Simulation summary

Compound & Space group & Functional & Result \\
\hline
BaVO2(AsO4) & P21/c, no. 14 & r2SCAN & rms displacement along one axis at 0 K (Ba) 0.039 Å; rms displacement along one axis at 0 K (V) 0.040 Å; rms displacement along one axis at 0 K (As) 0.037 Å; rms displacement along one axis at 0 K (O) 0.062 Å \\
YRu2Si2 & I4/mmm & r2SCAN & rms displacement along one axis at 0 K (Y) 0.040 Å; rms displacement along one axis at 0 K (Ru) 0.032 Å; rms displacement along one axis at 0 K (Si) 0.045 Å \\
CoTiTeO6 & P-31c, no. 163 & r²SCAN+U & rms displacement along one axis at 0 K (Co) 0.043 Å; rms displacement along one axis at 0 K (Ti) 0.041 Å; rms displacement along one axis at 0 K (Te) 0.030 Å; rms displacement along one axis at 0 K (O) 0.053 Å \\
Bi2Se2S & R3m & r²SCAN+rVV10 & rms displacement along one axis at 0 K (Bi) 0.037 Å; rms displacement along one axis at 0 K (Se) 0.044 Å; rms displacement along one axis at 0 K (S) 0.056 Å \\
EuGe3 & P63/mmc, no. 194 & r2SCAN & rms displacement along one axis at 0 K (Eu) 0.041 Å; rms displacement along one axis at 0 K (Ge) 0.047 Å \\
K2Mg2Si2O7 & P-31m, no. 162 & r2SCAN & rms displacement along one axis at 0 K (K) 0.052 Å; rms displacement along one axis at 0 K (Mg) 0.050 Å; rms displacement along one axis at 0 K (Si) 0.039 Å; rms displacement along one axis at 0 K (O) 0.054 Å \\
rock-salt LiCl & Fm-3m & r2SCAN & rms displacement along one axis at 0 K (Li) 0.105 Å; rms displacement along one axis at 0 K (Cl) 0.059 Å \\
L12 MgAg3 & Pm-3m & r2SCAN & rms displacement along one axis at 0 K (Mg) 0.061 Å; rms displacement along one axis at 0 K (Ag) 0.042 Å \\